formula, symmetry, case, functional, remark, result
Ge₄SeS₃, P-1, "P substituting for S, an ordered alloy, on the 2i site with 3 Ge neighbours at a mean 2.44 Å", r2SCAN+rVV10, -, "N_unpaired (q = 0) 1; N_unpaired (q = -1) 0.0; m_loc(P), q = 0, PAW-sphere projection 0.06 μB"
AlGa₃P₄, P-43m, "Cd substituting for Ga, an ordered alloy", DFT (r2SCAN), -, "N_unpaired (q = 0) 1; N_unpaired (q = -1) 0.0; m_loc(Cd), q = 0, PAW-sphere projection 0.04 μB"
zircon-type hafnium silicate, -, Bi substituting for Si, DFT (r2SCAN), -, N_unpaired (q = +1) 0.0; N_unpaired (q = 0) 1; N_unpaired (q = -1) 0.0; N_unpaired (q = -2) 1; N_unpaired (q = -3) 0.0; N_unpaired (q = -4) 1
rhombohedral lanthanum aluminate, R-3c, N interstitial defect, DFT (r2SCAN), the spin is unsure; a lower state may be missing, "N_unpaired (q = +3) 0.0; N_unpaired (q = +2) 1; N_unpaired (q = +1) 0.0; N_unpaired (q = 0) 1; N_unpaired (q = -1) 0.0; m_loc(N), q = +2, PAW-sphere projection 0.38 μB"
Mg3CdTe4, P-43m, "Al on Cd's site, an ordered alloy", r2SCAN+rVV10, -, N_unpaired (q = +1) 0.0; N_unpaired (q = 0) 1; N_unpaired (q = -1) 0.0
Zn₃MgSe₄, P-43m, "Ba substituting for Zn, an ordered alloy", DFT (r2SCAN), -, N_unpaired (q = +1) 1; N_unpaired (q = 0) 0.0
Ge₄Se₃S, P-1, "Bi substituting for S, an ordered alloy", r2SCAN+rVV10, -, "N_unpaired (q = +1) 0.0; N_unpaired (q = 0) 1; N_unpaired (q = -1) 0.0; m_loc(Bi), q = 0, PAW-sphere projection 0.25 μB"
ZnMgSe₂, P-4m2, "Ru substituting for Mg, an ordered alloy", r2SCAN+rVV10, the spin is unsure, "N_unpaired (q = +2) 0.0; N_unpaired (q = +1) 1; N_unpaired (q = 0) 4; N_unpaired (q = -1) 3; m_loc(Ru), q = +1, PAW-sphere projection 0.77 μB; m_loc(Ru), q = 0, PAW-sphere projection 2.93 μB"
α-quartz germanium dioxide, P3₁21, Nb substituting for Ge, DFT (r2SCAN), the spin is unsure, N_unpaired (q = +1) 0.0; N_unpaired (q = 0) 1; N_unpaired (q = -1) 0.0
alpha-gallium oxide, R-3c, Sr substituting for Ga, DFT (r2SCAN), -, N_unpaired (q = +3) 0.0; N_unpaired (q = 0) 1; N_unpaired (q = -1) 0.0
Al4Sb3As, P-43m, "Mn on Al's site, an ordered alloy", r2SCAN+rVV10, -, "N_unpaired (q = 0) 4; N_unpaired (q = -1) 5; m_loc(Mn), q = 0, PAW-sphere projection 4.10 μB; m_loc(Mn), q = -1, PAW-sphere projection 4.27 μB"
MgZn7Se8, F-43m, "Cu on Zn's site, an ordered alloy, on the 4b site with 4 Se neighbours at a mean 2.47 Å", DFT (r2SCAN), -, N_unpaired (q = 0) 1; N_unpaired (q = -1) 0.0
AlIn₃As₄, P-43m, "Cd substituting for In, an ordered alloy", r2SCAN+rVV10, -, "N_unpaired (q = 0) 1; N_unpaired (q = -1) 0.0; m_loc(Cd), q = 0, PAW-sphere projection 0.03 μB"
AlGa₇As₈, F-43m, "Au substituting for Al, an ordered alloy", DFT (r2SCAN), the spin is unsure, "N_unpaired (q = 0) 2; N_unpaired (q = -1) 1; N_unpaired (q = -2) 0.0; m_loc(Au), q = -1, PAW-sphere projection 0.15 μB"
zinc-blende ZnS, -, Ga substituting for Zn, DFT (r2SCAN), -, N_unpaired (q = +1) 0.0; N_unpaired (q = 0) 1; N_unpaired (q = -1) 0.0
zircon (ZrSiO₄), -, C substituting for O, DFT (r2SCAN), the spin is unsure, N_unpaired (q = -2) 0.0
Zn₄SeS₃, P-43m, "Ni substituting for Zn, an ordered alloy", DFT (r2SCAN), -, "N_unpaired (q = +1) 3; N_unpaired (q = 0) 2; N_unpaired (q = -1) 1; m_loc(Ni), q = +1, PAW-sphere projection 1.53 μB; m_loc(Ni), q = 0, PAW-sphere projection 1.46 μB; m_loc(Ni), q = -1, PAW-sphere projection 0.89 μB"
ferroelectric strontium bismuth tantalate, -, Pt substituting for Ta, DFT (r2SCAN), a lower state may be missing; the spin is unsure, N_unpaired (q = -3) 0.0
InAl3P4, P-43m, "Ce on In's site, an ordered alloy", DFT (r2SCAN), -, "N_unpaired (q = +1) 0.0; N_unpaired (q = 0) 1; m_loc(Ce), q = 0, PAW-sphere projection 0.94 μB"
ZnMgO₂, Pmc2₁, "Na substituting for Zn, an ordered alloy", DFT (r2SCAN), -, N_unpaired (q = 0) 1; N_unpaired (q = -1) 0.0
HZO, P2₁, "Pd substituting for Zr, an ordered alloy", DFT (r2SCAN), the spin is unsure, N_unpaired (q = +3) 1; N_unpaired (q = +2) 0.0; N_unpaired (q = 0) 0.0; N_unpaired (q = -1) 1; N_unpaired (q = -3) 1; N_unpaired (q = -4) 0.0
zinc-blende ZnSe, -, Pt substituting for Zn, DFT (r2SCAN), the spin is unsure, "N_unpaired (q = 0) 2; N_unpaired (q = -1) 1; N_unpaired (q = -2) 0.0; m_loc(Pt), q = 0, PAW-sphere projection 0.93 μB; m_loc(Pt), q = -1, PAW-sphere projection 0.55 μB"
cristobalite-like germanium diselenide, I-42d, Ni interstitial defect, r2SCAN+rVV10, a lower state may be missing, "N_unpaired (q = +2) 2; N_unpaired (q = +1) 1; N_unpaired (q = 0) 0.0; N_unpaired (q = -1) 1; m_loc(Ni), q = +2, PAW-sphere projection 1.35 μB; m_loc(Ni), q = +1, PAW-sphere projection 0.85 μB"
Al₃GaP₄, P-43m, "Au interstitial defect, an ordered alloy", DFT (r2SCAN), the spin is unsure; a lower state may be missing, "N_unpaired (q = +1) 0.0; N_unpaired (q = 0) 1; N_unpaired (q = -1) 0.0; m_loc(Au), q = 0, PAW-sphere projection 0.01 μB"